DFT results

(111)-oriented In5Ga3N8 surface (space group P-4) / r2SCAN (remark: may be polar) / surface energy 2.08 J/m2
Cs3LiCuCl5 (space group Pnma) / r2SCAN+rVV10 / volume 30.9 Å³/atom
Ba2RhO4 (space group I4/mmm) / r2SCAN / density 6.86 g/cm³ / energy above competing phases 10 meV/atom / cohesive energy 5.13 eV/atom / states at Fermi level 0.40 per eV per atom
Mg3Be4Te7 (space group C2) / G0W0 from r2SCAN (with r2SCAN's spin-orbit coupling added) / calculated least direct gap by G0W0 with spin-orbit coupling 3.54 eV / calculated excess of the least direct gap over the band gap by G0W0 with spin-orbit coupling 0.28 eV
KH2S3 (space group P-1) / HSE06 / calculated band gap 3.23 eV
niobium digermanide (space group Pnma) / LDA / calculated band gap 0.00 eV; vs measured: NbGe2 (phase not stated): band gap = 0 eV (metallic, no gap)
Hf17TiO19N11 (space group Cm), neutral N vacancy / r2SCAN / change of the net moment by a vacancy 1 μB
InGaO3 (space group Pnma) / HSE06 / calculated band gap 3.44 eV; vs measured: InGaO3 (β-Ga2O3 type, C2/m): band gap = 3.3 eV (approximate)
N2S4O2 (space group P-1) / r2SCAN+rVV10 / volume 18.1 Å³/atom
KSbS2 (space group P1) / r2SCAN / net magnetic moment 0.00 μB/atom
Y5IrSn3 (space group Pnma) / r2SCAN / net magnetic moment 0.00 μB/atom
AgTeO3 (space group P21/c) / HSE06 / calculated band gap 3.02 eV
CaGe2O5 (space group Pbam) / HSE06 / formation energy -2.14 eV/atom
BaLa2Cu2O7 (space group I4/mmm) / r2SCAN / net magnetic moment 0.00 μB/atom
SrSiO2(OH)2 (space group P212121) / a search for surface states (r2SCAN) (remark: may differ on a face or cut of like energy) / calculated part of the gap that surface states fill 0.65 eV / calculated reach of filled surface states into the gap 0.42 eV / calculated reach of empty surface states into the gap 0.22 eV
Sr3GeN3 (space group R-3) / r2SCAN / bulk modulus 70 GPa